Relaxed structures from a DFT study of the aqueous cleavage of the Si-C bond of Si(OH)3-CH3 (a cluster model of a low-k organosilicate) by F⁻; 2 further explicit waters

They can include metastable forms and fragments. Learned potentials proposed many of the starting structures.

The reactants' complex (1 C, 1 F, 10 H, 5 O and 1 Si atoms, charge -1, singlet), relaxed in B3LYP-D4 in a continuum of water:
18
pbc="F F F"
O -0.647 -0.822 -1.15
Si 0.015 0.671 -0.926
O 1.622 0.523 -0.565
O -0.775 1.451 0.3
C -0.146 1.678 -2.461
F -0.44 -2.229 1.006
O -1.336 -0.235 2.385
O 2.041 -1.524 1.198
H -0.609 -1.437 -0.359
H 1.862 -0.18 0.092
H -1.016 0.908 1.094
H -1.205 1.807 -2.736
H 0.294 2.678 -2.318
H 0.373 1.195 -3.304
H -1.043 -1.068 1.914
H -2.287 -0.343 2.533
H 2.199 -1.216 2.102
H 1.097 -1.857 1.194

The products' complex (1 C, 1 F, 10 H, 5 O and 1 Si atoms, charge -1, singlet), relaxed in B3LYP-D4 in a continuum of water:
18
pbc="F F F"
O 1.252 -1.292 0.648
Si -0.053 -1.213 1.518
O -0.014 -0.2 2.831
O -1.446 -0.887 0.705
C 0.171 2.358 0.157
F -0.347 -2.625 2.295
O 1.337 -0.729 -1.87
O -1.346 -1.028 -2.016
H 1.327 -0.924 -0.869
H 0.209 0.724 2.648
H -1.435 -0.979 -0.281
H -0.763 2.246 0.726
H 0.292 3.406 -0.151
H 1.022 2.06 0.788
H 1.555 0.212 -1.945
H 0.135 1.711 -0.731
H -1.538 -1.911 -2.366
H -0.359 -0.928 -2.087

An intermediate (1 C, 1 F, 10 H, 5 O and 1 Si atoms, charge -1, singlet), relaxed in B3LYP-D4 in a continuum of water:
18
pbc="F F F"
O -2.368 1.135 0.767
Si -0.811 0.467 0.709
O -0.9 0.354 -1.056
O 0.508 1.545 0.59
C -0.515 -1.376 0.923
F -0.716 0.68 2.496
O 0.962 -0.991 -2.419
O 2.697 0.57 -0.827
H -2.626 1.369 1.67
H 0.234 -0.526 -1.915
H 0.795 1.856 1.462
H 0.498 -1.545 1.326
H -0.606 -1.945 -0.014
H -1.221 -1.798 1.656
H 0.908 -1.916 -2.136
H -1.029 1.208 -1.494
H 1.959 0.955 -0.3
H 2.231 -0.042 -1.437
